Computed values

formula & space group & case & functional & result \\
\hline
hexagonal SnNb4C2P & P-6m2, hexagonal & - & r2SCAN & average DOS within approximately ±0.2 eV of the Fermi level 0.416 states/eV per atom \\
NbAl & P-6m2 & - & SG4 & average DOS within approximately ±0.2 eV of the Fermi level 0.706 states/eV per atom; mean carrier speed at the Fermi energy 4.739 10⁵ m/s \\
trigonal MoTiSSe3 & P3m1, trigonal & -0.8% biaxial strain parallel to (0001) & rVV10 & average DOS within approximately ±0.2 eV of the Fermi level 0.350 states/eV per atom; E_strained − E_unstrained 1.514 meV per atom; average in-plane stress (tensile positive) -1.481 GPa \\
cubic InPd3 & Pm-3m, cubic & +2% axial strain along [001] at fixed cross-section & TPSS & average DOS within approximately ±0.2 eV of the Fermi level 0.830 states/eV per atom; mean carrier speed at the Fermi energy 3.469 10⁵ m/s; E_strained − E_unstrained 3.315 meV per atom; longitudinal stress in uniaxial tension (+) or compression (−) 3.654 GPa \\
NbTiC2 & P4/mmm & on the lattice of ZrTiC2 & HSE06 & average DOS within approximately ±0.2 eV of the Fermi level 0.273 states/eV per atom; mean carrier speed at the Fermi energy 7.548 10⁵ m/s \\
tetragonal Nb2Si & I4/mcm, tetragonal & lattice fixed to that of Mo2Si & HSE06 & average DOS within approximately ±0.2 eV of the Fermi level 0.408 states/eV per atom \\
tetragonal GaNi2Hf3 & P4/mmm, tetragonal & - & HSE06 & average DOS within approximately ±0.2 eV of the Fermi level 0.586 states/eV per atom \\
Hf2Mo3Pt & R-3m & on the lattice of Hf2Ta3Pt & HSE06 & average DOS within approximately ±0.2 eV of the Fermi level 0.782 states/eV per atom \\
Ti2PtNiAl2 & P-6m2 & - & LAK & average DOS within approximately ±0.2 eV of the Fermi level 0.721 states/eV per atom \\
hexagonal Cd5Pt & P-6m2, hexagonal & - & r2SCAN & average DOS within approximately ±0.2 eV of the Fermi level 0.317 states/eV per atom; Drude ħω_p (rms average over x, y and z) 6.711 eV; ab-plane unscreened plasma frequency 6.274 eV; Drude plasma frequency for light polarized along c 7.509 eV; direction-averaged ρλ 12.09 10⁻¹⁶ Ω m²; basal-plane resistivity scaling figure of merit (ρ_0λ) 12.12 10⁻¹⁶ Ω m² \\
tetragonal InZnCa4 & P4/mmm, tetragonal & - & HSE06 & average DOS within approximately ±0.2 eV of the Fermi level 0.709 states/eV per atom \\
ZrRuNiSi2 & I-4m2 & - & LAK & average DOS within approximately ±0.2 eV of the Fermi level 0.434 states/eV per atom \\